| Formula | Space group | System | Theory | Remark | Result |
|---|---|---|---|---|---|
| bare Cu(111) | - | N atom (in C2H6N; bonded to 2 C, and to 2 Cu of the surface; one of 2 alike) of the adsorbed product of the step Ti(NMe2)3* → Ti(NMe2)2* + NMe2* (earlier: Ti(NMe2)4 dissociates at its bond to NMe2), coverage 1.14 per nm² | RPBE ΔSCF on r2SCAN+rVV10 geometries | not checked against measurements; the product may have lower forms | core-level N 1s binding-energy shift (relative to N bonded to 2 C and Ti in gaseous Ti(NMe2)4, after adding the adsorbate-free surface's work function) -0.35 eV |
| bare, distorted (100) surface of cubic TaN | - | N atom (bonded to 2 N, and to Ta of the surface) of intact adsorbed benzotriazole, areal coverage of 0.65 per square nanometer | RPBE ΔSCF on r2SCAN+rVV10 geometries | not checked against measurements; the thin slab distorts; the surface is metastable, as it has a lower form; the slab is probably too thin, so it may be 0.4 eV off | core-level N 1s binding-energy shift (relative to N bonded to 2 N in gaseous benzotriazole, after adding the adsorbate-free surface's work function) -3.66 eV |
| (101) face of alpha-cristobalite SiO2 carrying 4.9 hydroxyls per square nanometre as single silanols | - | N atom (in C12H33N4Ti; bonded to 2 C and Ti; N-C 1.45 to 1.46 Å, N-Ti 1.98 Å) of reacted Ti(NEtMe)4 (turned into C12H33N4Ti (with H from the slab, on O)), areal coverage of 0.61 per square nanometer | r2SCAN ΔSCF on r2SCAN+rVV10 geometries | not checked against measurements; other products may be lower | core-level N 1s binding-energy shift (relative to N bonded to 2 C and Ti in gaseous Ti(NEtMe)4) 0.02 eV; initial-state part of the N 1s shift (relative to N bonded to 2 C and Ti in gaseous Ti(NEtMe)4) 0.62 eV |
| hydroxylated (0001) slab of hexagonal La2O3 (OH coverage: 10.0 nm⁻²) | - | N atom (in C6H18N3Ta; bonded to 2 C and Ta; N-C 1.44 to 1.45 Å, N-Ta 2.04 Å) of the adsorbed product of the step O-H* + O-Ta(NMe2)4* → (O)2Ta(NMe2)3* + HNMe2 (earlier: Ta(NMe2)5 binds at O-H and loses NMe2 as HNMe2), areal coverage of 0.83 per square nanometer | r2SCAN ΔSCF on r2SCAN+rVV10 geometries | not checked against measurements; one of several forms of this termination; the surface is metastable, as it has a lower form; the product may have lower forms; a little less sure, as it converged slowly | core-level N 1s binding-energy shift (relative to N bonded to 2 C and Ta in gaseous Ta(NMe2)5, a mean over 5 such atoms) -1.67 eV; final-state (screening) part of the N 1s shift (relative to N bonded to 2 C and Ta in gaseous Ta(NMe2)5, a mean over 5 such atoms) -0.78 eV |
| orthorhombic Hf0.5Zr0.5O2 between TiN(111) electrodes with 5.6 more O per nm² | - | N atom (bonded to 6 Ti at 2.13 to 2.14 Å; 3.0 Å from the defect's centre; 3.5 Å into the electrode from the electrode's outer plane that the polarization points away from) at an N vacancy (1.1 Å into the electrode from the electrode's outer plane that the polarization points towards) in a stack | r2SCAN ΔSCF | atoms' shifts narrowly missed their lab check; one small model of the interface; the oxide has a head-to-head domain wall | core-level N 1s binding-energy shift (relative to the same atom without the defect) 0.09 eV |
| Ge(100)-(2×1), with one OH and one H on each dimer, and every OH on the same side of the row | - | N atom (in C8H24N4Ta; bonded to 2 C and Ta; one of 4 alike) of the adsorbed product of the step O-H* + Ta(NMe2)5 → O-Ta(NMe2)4* + HNMe2, coverage 0.78 per nm² | r2SCAN ΔSCF on r2SCAN+rVV10 geometries | not checked against measurements; the product may have lower forms | core-level N 1s binding-energy shift (relative to N bonded to 2 C and Ta in gaseous Ta(NMe2)5, a mean over 5 such atoms) -0.39 eV; initial-state part of the N 1s shift (relative to N bonded to 2 C and Ta in gaseous Ta(NMe2)5, a mean over 5 such atoms) 0.74 eV; final-state (screening) part of the N 1s shift (relative to N bonded to 2 C and Ta in gaseous Ta(NMe2)5, a mean over 5 such atoms) -1.13 eV |
| beta-Si3N4 (0001) (clean surface) | - | N atom (bonded to 2 C and Zr, and to Si of the surface; one of 3 alike) of intact adsorbed Zr(NMe2)4, areal coverage of 0.67 per square nanometer | HSE06 ΔSCF on r2SCAN+rVV10 geometries | not checked against measurements; the surface is metastable, as it has a lower form; partly dissociated, with a bond stretched by over 18% | core-level N 1s binding-energy shift (relative to N bonded to 2 C and Zr in gaseous Zr(NMe2)4) 1.83 eV |
| wurtzite gallium nitride | - | interstitial Li atom paired with substitutional Ca on the Ga site, charge 0, atom: N with 1 Li at 1.85 Å, 3 Ga at 1.93 to 1.94 Å and 1 Ca at 2.23 Å, 1.9 Å from the defect | r2SCAN ΔSCF | such values missed their lab check | core-level N 1s binding-energy shift (relative to the perfect crystal) -0.62 eV; initial-state part of the N 1s shift (relative to the perfect crystal) -0.78 eV; final-state (screening) part of the N 1s shift (relative to the perfect crystal) 0.16 eV |
| bare monoclinic HfO2(-111) | - | N atom (bonded to 3 Si, and to Hf of the surface) of intact adsorbed trisilylamine, coverage 0.76 per nm² | r2SCAN ΔSCF on r2SCAN+rVV10 geometries | not checked against measurements; at best metastable, as a reacted form is lower | core-level N 1s binding-energy shift (relative to N bonded to 3 Si in gaseous SiH3(NSi2H6)) -0.64 eV; initial-state part of the N 1s shift (relative to N bonded to 3 Si in gaseous SiH3(NSi2H6)) 0.95 eV; final-state (screening) part of the N 1s shift (relative to N bonded to 3 Si in gaseous SiH3(NSi2H6)) -1.59 eV |
| 2H-aluminum nitride | - | substitutional Mg on the Al site paired with substitutional B on the Al site, charge -1, atom: N with 1 B at 1.59 Å, 2 Al at 1.89 to 1.90 Å and 1 Mg at 2.07 Å, 1.6 Å from the defect | HSE06 ΔSCF on r2SCAN geometries | such values missed their lab check | core-level N 1s binding-energy shift (relative to the perfect crystal) -0.79 eV |
| fully NH-covered TiN(111), with NH on the N sites that continue the bulk lattice | - | N atom (in F2HN, which has no bond to the surface; bonded to H and 2 F; donating an H bond to N) of reacted NF3 (split into F2HN (with H from the slab, with no bond to the surface) and F (on Ti)), areal coverage of 1.08 per square nanometer | RPBE ΔSCF on r2SCAN+rVV10 geometries | not checked against measurements; an idealized termination; other products may be lower; a charge-transfer final state, so the main line may lie higher | core-level N 1s binding-energy shift (relative to N bonded to 3 F in gaseous NF3, after adding the adsorbate-free surface's work function) -9.27 eV |
| clean Pd(111) surface | - | N atom (in NH2; bonded to 2 H, and to 2 Pd of the surface) of the adsorbed product of the step NH3 → NH2* + H* (NH3 dissociates at a bond to H), areal coverage of 0.95 per square nanometer | RPBE ΔSCF on r2SCAN+rVV10 geometries | not checked against measurements; the product may have lower forms | core-level N 1s binding-energy shift (relative to N bonded to 3 H in gaseous NH3, after adding the adsorbate-free surface's work function) -2.65 eV |
| clean (111) facet of bixbyite-structured In2O3 | - | N atom (bonded to 2 C and Si, and to In of the surface; one of 2 alike) of intact adsorbed SiMe2(NMe2)2, areal coverage of 0.56 per square nanometer | HSE06 ΔSCF on r2SCAN+rVV10 geometries | not checked against measurements | core-level N 1s binding-energy shift (relative to N bonded to 2 C and Si in gaseous SiMe2(NMe2)2) 1.25 eV |
| Si3N4/Al0.25Ga0.75N (polar faces) | - | N atom (bonded to 3 Si at 1.66 to 1.76 Å; 5.3 Å from the defect's centre; 5.4 Å into the amorphous Si3N4 from the interface at the metal face (0001) of Al0.25Ga0.75N) at an N vacancy (charge -1; 3.7 Å into the amorphous Si3N4 from the interface at the N face (000-1) of Al0.25Ga0.75N) in a stack | r2SCAN ΔSCF on HSE06 geometries | atoms' shifts narrowly missed their lab check; one small model of the interface | core-level N 1s binding-energy shift (relative to the same atom without the defect) -0.10 eV |
| nitrided 4H-SiC(11-20)/SiO2 stack | - | N atom (bonded to 3 Si at 1.75 to 1.77 Å; 3.6 Å from the defect's centre; 0.9 Å into the 4H-SiC from the interface) at interstitial H (charge -1; 3.8 Å into the 4H-SiC from the interface) in a stack | HSE06 ΔSCF | atoms' shifts narrowly missed their lab check; one small model of the interface | core-level N 1s binding-energy shift (relative to the same atom without the defect) -0.49 eV |
| bare 4H-SiC(11-20) | - | N atom (bonded to 2 H and C, and to Si of the surface) of intact adsorbed aniline, areal coverage of 0.93 per square nanometer | PBEsol ΔSCF on r2SCAN+rVV10 geometries | not checked against measurements | core-level N 1s binding-energy shift (relative to N bonded to 2 H and C in gaseous aniline) 0.41 eV |
| Ru(0001), with a full layer of H in fcc hollows | - | N atom (in a molecule with no bond to the surface; bonded to 2 C and Si) of intact adsorbed SiMe3(NEt2), coverage 0.99 per nm² | RPBE ΔSCF on r2SCAN+rVV10 geometries | not checked against measurements; at best metastable, as a reacted form is lower; the hole is probably overscreened in this small cell | core-level N 1s binding-energy shift (relative to N bonded to 2 C and Si in gaseous SiMe3(NEt2), after adding the adsorbate-free surface's work function) -0.81 eV |
| hydroxylated wurtzite ZnO(0001), with 5.6 bridging OH per nm² | - | N atom (bonded to 3 Si, and to Zn of the surface) of intact adsorbed trisilylamine, coverage 0.92 per nm² | HSE06 ΔSCF on r2SCAN+rVV10 geometries | not checked against measurements; the slab has an unscreened polarization field; at best metastable, as a reacted form is lower; a bond of the surface opens | core-level N 1s binding-energy shift (relative to N bonded to 3 Si in gaseous SiH3(NSi2H6)) -2.75 eV |
| clean Ta(110) surface | - | N atom (bonded to H and 2 Si, and to Ta of the surface) of intact adsorbed SiMe3(NHSiMe3), areal coverage of 0.81 per square nanometer | PBEsol ΔSCF on r2SCAN+rVV10 geometries | not checked against measurements | core-level N 1s binding-energy shift (relative to N bonded to H and 2 Si in gaseous SiMe3(NHSiMe3), after adding the adsorbate-free surface's work function) 0.61 eV |
| bare NiSi (010) substrate (Pnma axes, b < a, c) | - | N atom (bonded to 2 C and Ta; N-C 1.45 Å, N-Ta 1.94 Å; one of 2 alike) of intact adsorbed Ta(NMe2)5, areal coverage of 0.44 per square nanometer | PBEsol ΔSCF on r2SCAN+rVV10 geometries | not checked against measurements; the thin slab distorts; the surface is metastable, as it has a lower form; at best metastable, as a reacted form is lower; a charge-transfer final state, so the main line may lie higher | core-level N 1s binding-energy shift (relative to N bonded to 2 C and Ta in gaseous Ta(NMe2)5, a mean over 5 such atoms, after adding the adsorbate-free surface's work function) 1.09 eV |
| HZO | Pc | substitutional N on the O site paired with substitutional La on the Hf site, polar orthorhombic phase, Hf and Zr in alternate (001) planes, charge 0, on the O site with 2 Hf at 2.12 to 2.24 Å and 2 Zr at 2.15 to 2.26 Å, atom: N with 1 O at 1.52 Å, 1 Hf at 2.14 Å, 2 Zr at 2.14 to 2.40 Å and 1 La at 2.50 Å, part of the defect | PBEsol ΔSCF on r2SCAN geometries | such values missed their lab check | core-level N 1s binding-energy shift (relative to N on O's site at charge -1) 2.88 eV |
| OH/H-terminated Si(100)-(2×1) (one of each per dimer, all OH on the same side of the dimer row) | - | N atom (in a molecule with no bond to the surface; bonded to 2 H and C; accepting an H bond from O, donating an H bond to O) of intact adsorbed BuNH2, areal coverage of 0.85 per square nanometer | r2SCAN ΔSCF on r2SCAN+rVV10 geometries | not checked against measurements; the surface is metastable, as it has a lower form | core-level N 1s binding-energy shift (relative to N bonded to 2 H and C in gaseous BuNH2) -1.11 eV; initial-state part of the N 1s shift (relative to N bonded to 2 H and C in gaseous BuNH2) 0.78 eV; final-state (screening) part of the N 1s shift (relative to N bonded to 2 H and C in gaseous BuNH2) -1.89 eV |
| Si3N4 with an overlayer of SiO2 | - | N atom (bonded to 2 Si at 1.62 to 1.65 Å with an angle of 132°; 3.8 Å from the defect's centre; 2.6 Å into the amorphous Si3N4 from the interface) at a Si dangling bond (backed by two N and one O) with As in place of the Si (charge -2; at the interface) in a stack | HSE06 ΔSCF | atoms' shifts narrowly missed their lab check; one small model of the interface | core-level N 1s binding-energy shift (relative to the mean line inside the amorphous Si3N4 without the defect) -2.89 eV |
| hydroxylated (010) face of beta-Ga2O3 bearing 5.8 terminal and 5.8 bridging OH groups per square nanometer | - | N atom (in H3N2; bonded to H and N, and to Ga of the surface; accepting an H bond from O) of the adsorbed product of the step OH* + N2H4 → NHNH2* + H2O, areal coverage of 0.73 per square nanometer | PBEsol ΔSCF on r2SCAN+rVV10 geometries | not checked against measurements; the product may have lower forms | core-level N 1s binding-energy shift (relative to N bonded to 2 H and N in gaseous N2H4) -2.24 eV |